Computed values

PBEsol predicts that the Cl_{O} defect (next to 2 Cu) in Sr₂CuO₃ (Immm) (1/15 substitution) has a density of states within about 0.4 eV of the Fermi level of 0.157 states/eV per atom.

r2SCAN+SOC predicts that a neutral W vacancy (site 2 of 5) in Ta2W5MoN8 (P1) (32-atom cell) has a density of states within about 0.4 eV of the Fermi level of 0.349 states/eV per atom.